With r2SCAN, we obtain for tetragonal Be3Co4B (P4/mmm, no. 123) a bandwidth of hyperbolic dispersion of 0.00 eV, a chroma in the L*a*b* color space of 2, a L* colour parameter of 77.1, an a* (CIE 1976 L*a*b*) of -1, a b* component in CIE L*a*b* color space of 2 and a plasma energy (minimum over polarisation directions) of 3.93 eV. With r2SCAN+U, with HSE06's ε∞, we obtain for trigonal MnSrSeO6 (P312, no. 149) a frequency of the highest optical mode at the Γ point (LO–TO splitting included) of 746 cm⁻¹ and a birefringence Δn at zero frequency of 0.89. With r2SCAN, for the best-conducting or the mean polarisation, we obtain for tetragonal Ir5TiSc2B2 (P4/mbm, no. 127) (remark: above a zero of ε1 at 1.13 eV that is too damped to count) a lowest plasmon energy (best-conducting or mean polarization) of 21.55 eV. With HSE06, we obtain for orthorhombic potassium metaphosphate (Pnma, no. 62) a ΔHf of -2.35 eV per atom. Experiment gives KPO3 (monoclinic, P21/c) a formation enthalpy of -1246 kJ/mol, or -2.583 eV/atom. Calculations on monoclinic Mo2Ti2C3 (C2/m, no. 12) with r2SCAN yield an intrinsic London penetration depth from r²SCAN, with any correction for spin-orbit coupling of 57 nm, a clean-limit coherence length of 2574 nm, a r2SCAN λ⟨ω²⟩ with spin-orbit correction where applied of 715 meV² and an ω_log (r2SCAN, with any SOC correction) of 32.3 meV. With r2SCAN, we obtain for Li2GeSe3 (Cmc21) a D_calc of 3.74 g/cc, a decomposition energy (negative if stable) of 2 meV atom⁻¹ and an atomization energy per atom of 3.34 eV per atom. With r2SCAN, we obtain for the (110) surface of Bi12SiO20 (I23) a specific surface energy of 0.56 J m-2. Calculations on orthorhombic CdZr3O (Cmcm, no. 63) with r2SCAN yield an electrical resistivity due to phonon scattering at 300 K in the direction of highest conductivity (r²SCAN plus any spin-orbit coupling correction) of 26.83 μΩ cm.